Calculated properties

1. Mg<sub>5</sub>SrP<sub>4</sub>(11-20) slab (space group No. 164), 8.4 Å film: r²SCAN ionization energy 4.47 eV
2. α-AgVO3 (space group C2/c), (001) surface, 7.9 Å film: HISS ionization energy 8.17 eV
3. Cu<sub>2</sub>NaKTe<sub>2</sub>(11-20) slab (space group No. 164), 8.8 Å film: r²SCAN ionization energy 4.33 eV
4. Cd3Se2Te (space group Imm2), (010) surface, 19.8 Å film: vdW-DF-cx ionization energy 5.42 eV
5. BSe, sheet: HSE06 ionization energy 6.16 eV
6. Mg<sub>2</sub>GeSi<sub>2</sub>O<sub>8</sub>(001) slab (space group No. 12), 15.2 Å film: MS1 ionization energy 6.74 eV
7. Zn<sub>2</sub>CdMg<sub>2</sub>Te<sub>5</sub>(100) slab (space group No. 119), 4.4 Å film: AM05 ionization energy 5.44 eV
8. Cs2RbFeF6 (space group Fm-3m), (110) surface, 13.0 Å film: EV93 ionization energy 4.70 eV